At the DFT (r2SCAN) level, Nb5Si2 in C2/m, monoclinic shows a V/N of 17.1 Å^3/atom.
According to DFT (r2SCAN), a (010)-oriented OsTcSb4 surface in P2/m, monoclinic has a surface energy γ of 1.07 J/m².
At the r²SCAN+U level, Tc6Cu4Sr7O21 in C2/m, monoclinic shows a density of 6.14 g/cm³ and a signed distance to the hull of all other phases (positive above) of 29 meV/atom.
According to DFT (r2SCAN), MgLaSi2 in Cmmm, orthorhombic has a B_0 of 75 GPa.
At the DFT (r2SCAN) level, Ga3Ge2 in P2221, orthorhombic shows a magnetic moment of 0.00 μB per atom.
According to DFT (r2SCAN), Ca9SiSb2N2 in P-3m1, trigonal has an enthalpy of formation of -1.02 eV atom⁻¹.
According to r²SCAN+rVV10, Sn3Se7 in P-1, triclinic has a density of 5.62 g/cm³, a signed distance to the hull of all other phases (positive above) of 8 meV/atom and a cohesive energy E_c of 3.32 eV atom⁻¹.
According to r²SCAN+rVV10, Nb2CrSe4 in C2/m, monoclinic has a calculated VBM–CBM gap of 0.00 eV.
At the DFT (r2SCAN) level, a (210)-oriented NiMnLiGe surface in F-43m, cubic shows a surface energy γ of 1.44 J/m².
According to r²SCAN+U, GaCo2F7 in P63/mmc, hexagonal has a density of 4.34 g/cm³ and a signed distance to the hull of all other phases (positive above) of 237 meV/atom.
At the hybrid DFT (HSE06) level, Hf2HgSrO6 in Cmcm, orthorhombic shows a calculated direct gap E_g^dir of 3.57 eV and a calculated band gap with SOC of 3.55 eV.
At the DFT (r2SCAN) level, ZnPd2Ni in P4/mmm, tetragonal (remark: the magnetic order is undecided) shows a magnetic moment of 0.24 μB per atom.
According to r²SCAN+rVV10, RuSc2FeTe6 in P4/mmm, tetragonal has a V/N of 24.4 Å^3/atom.
According to r²SCAN+rVV10, CuS2C2N2 in P-1, triclinic has an enthalpy of formation of 0.23 eV atom⁻¹.
At the r²SCAN+rVV10 level, Hf3S5 in C2/m, monoclinic shows an enthalpy of formation of -1.79 eV atom⁻¹.
At the DFT (r2SCAN) level, GaVSi2 in C2, monoclinic shows a density of 5.10 g/cm³, a signed distance to the hull of all other phases (positive above) of 43 meV/atom, a cohesive energy E_c of 4.52 eV atom⁻¹ and a D(E_F) of 0.45 per eV per atom.
At the rev-vdW-DF2 level, SnSiS3 in P21/m shows a density of 3.45 g/cm³.
At the DFT (r2SCAN) level, Sn2Mg3Ba2 in Cmcm, orthorhombic shows a density of 4.23 g/cm³, a cohesive energy E_c of 2.80 eV atom⁻¹ and a D(E_F) of 0.207 per eV per atom.
At the r²SCAN+U+rVV10 level, AlNi2BiO6 in Pbcm, orthorhombic shows a magnetic moment of 0.00 μB per atom.
At the DFT (r2SCAN) level, a (01-13)-oriented ScBeON surface in P3m1, trigonal (remark: may be polar) shows a surface energy γ of 1.73 J/m².
At the r²SCAN+U level, MoAlBeO4 in Pnma, orthorhombic shows a magnetic moment of 0.00 μB per atom.
According to r²SCAN+DMFT at 600 K with a fixed double counting, AlB2-type MnB2 (double counting: fixed, bands: r2scan, kelvin: 600) has a magnetic-ion contribution to the states at the poorer edge of the DMFT gap (0 if there is no gap or a wide band sets it) of 0.00 %.
According to r²SCAN+rVV10, Ag3ScZrTe5 in C2221 has an enthalpy of formation of -0.62 eV atom⁻¹.
At the DFT (r2SCAN) level, GaMn2LuGe in I4mm, tetragonal shows a magnetic moment of 0.00 μB per atom.
According to r²SCAN+rVV10, InGa3S6 in P21 has an enthalpy of formation of -0.80 eV atom⁻¹.
According to r²SCAN+rVV10, RhYLa2O6 in C2/c, monoclinic has a density of 6.26 g/cm³, a signed distance to the hull of all other phases (positive above) of 35 meV/atom and a cohesive energy E_c of 6.68 eV atom⁻¹.
According to r²SCAN+U, MoZnF5 in I-4, tetragonal has an enthalpy of formation of -2.65 eV atom⁻¹.
At the DFT (r2SCAN) level, the (001) surface of SnNbO3F in Pna21 shows a surface energy γ of 0.54 J/m².
According to DFT (r2SCAN), a (011)-oriented AuHg3Si2OF13 surface in P1, triclinic (remark: may be polar) has a surface energy γ of 0.34 J/m².
At the hybrid DFT (HSE06) level, SiS in Pmna, orthorhombic shows a calculated direct gap E_g^dir of 2.95 eV.
At the r²SCAN+rVV10 level, the (100) surface of MgMo3Co4Ge4 in I-42m (no spin) shows a surface energy γ of 2.78 J/m².
At the DFT (r2SCAN) level, AlGaIn2As4 in I-4, tetragonal shows a magnetic moment of 0.00 μB per atom.